* WRuGeSi3 (space group P4mm): GGA-PBEsol density of states at the Fermi level 0.445 states/eV per atom